compound, symmetry, case, functional, remark, result
CuAsTe3, No. 36, "(110)-oriented surface, film 12.4 angstroms in thickness", r²SCAN+D4+SOC, -, electron affinity χ 4.25 eV
Nb6Mo5Pt, No. 12, -, r²SCAN+SOC, -, density of electronic states g(E) within roughly 0.4 eV on either side of the Fermi level 0.557 states/eV per atom
Nb6RuAu, No. 200, "Ag(Au), 1/4 substitution", r²SCAN+SOC, -, density of electronic states g(E) within roughly 0.4 eV on either side of the Fermi level 0.761 states/eV per atom
GeSiCSn, No. 6, "Vac(Ge) (q = 0) (next to 3 Si and 1 Sn), simulation box of 32 atoms", DFT (r2SCAN), -, density of electronic states g(E) within roughly 0.4 eV on either side of the Fermi level 0.138 states/eV per atom
FrScSe2, P63/mmc, "(11-20) surface, 8.0 Å film", hybrid DFT (HSE06), -, ionization potential 4.48 eV
Au4InSb3, No. 8, -, TM, doubtful: it includes the strain energy of another functional's geometry, E_f -0.05 eV/atom
Pb2Sn2Se3Te, Pmm2, -, PET-OMat-S (machine-learned potential), -, volume 30.4 A^3/atom
CaFeIrP2, No. 119, "(100)-oriented surface, film 5.8 angstroms in thickness", PBEsol+DMFT, -, computed energy band gap 0.00 eV
Ta8Pt, I4/mmm, "(100) surface, 14.4 Å film", hybrid DFT (HSE06), -, computed energy band gap 0.00 eV
RuIn3, No. 136, "(100)-oriented surface, film 17.5 angstroms in thickness", DFT (r2SCAN), -, surface energy γ 1.54 J/m2
NiBiTe, No. 156, "Sb(Bi), 1/9 substitution", DFT (r2SCAN), -, length of lattice vector a 3.924 Å; cell parameter along the c axis 5.440 Å; avg. dopant–NN distance (3 neighbors) 2.566 Å; atomic volume change ΔΩ/Ω0 -0.407 %
V5Cr4, No. 139, "(110)-oriented surface, film 12.3 angstroms in thickness", r²SCAN+rVV10, -, surface energy γ 3.32 J/m2